Simulation summary

| Crystal | System | Method | Remark | log10(net TOF / s⁻¹) at 150 °C, without competing reactions | log10(net TOF / s⁻¹) at 250 °C, without competing reactions | log10(net TOF / s⁻¹) at 350 °C, without competing reactions |
|---|---|---|---|---|---|---|
| OH-terminated amorphous SiO$_2$ (4.1 OH nm⁻²) | reaction Ru(tmm)(CO)3 → Ru(tmm)(CO)2* + CO (Ru(tmm)(CO)3 = tricarbonyl(trimethylenemethane)ruthenium) at a full inhibitor layer of trimethoxy(propyl)silane (bound by Si(nPr)(OMe)3 + H* → SiC5H13O2* + CH4O; 2.8 per nm²), at a gas pressure of 10 Pa, in a 1.45 nm² simulation cell | transition-state theory on r²SCAN+rVV10 | not checked against measurements; a structure isn't fully relaxed; from a constrained structure, not a true saddle; one patch of a glass that a learned potential made; the final products' energy is unknown; the slab has a lower form; with estimated vibrations | -74.3 | -60.5 | -51.0 |